Computed values

amorphous-phase InGaZnO4, Ga atom (bonded to 4 O; 3.69 Å from the defect) at an O vacancy (charge 0; the missing O was bonded to 3 In and 1 Ga; nearest metals In at 1.5 Å, In at 2.1 Å, Ga at 2.5 Å, In at 2.8 Å and Ga at 3.5 Å)
functional: r2SCAN
remark: not checked against measurements; a learned potential made the glass; with the core hole its sign may differ
initial-state Ga 1s binding-energy shift (relative to its element's mean in the defect-free film): 0.04 eV
initial-state Ga 1s binding-energy shift (relative to the same atom without the defect): -0.04 eV